Simulation summary

| Crystal | Space group | Case | expt. | Functional | Result |
|---|---|---|---|---|---|
| ordered Hf0.6Zr0.4C | C2/m | - | - | PBE | ΔEf -1.0 eV per atom |
| NbReS4 | P-6m2 | - | - | rev-vdW-DF2 | ρ 6.141 g/cm³; average nearest-neighbor distance ⟨dNN⟩ 2.435 angstrom; lattice parameter a 3.283 angstrom; lattice constant c 11.80 angstrom; mean Nb-site bond distance (CN = 6) 2.467 angstrom |
| bcc Fe | Im-3m | - | ordered moment 2.2 μB (for Fe, polarized neutron diffraction) | PBE | electronic density of states near the Fermi level (within about 0.2 eV) 0.960 states/eV per atom; Fermi velocity averaged over the Fermi surface 3.959 10⁵ m/s; spin polarisation in the vicinity of the Fermi level 47.50 %; largest local magnetic moment (spin contribution) 2.232 μ_B |
| SnSSe | C2 | atomic ordering with C2 symmetry | - | r²SCAN | energy difference ΔE with respect to the I212121 ordered configuration 1.212 meV/atom |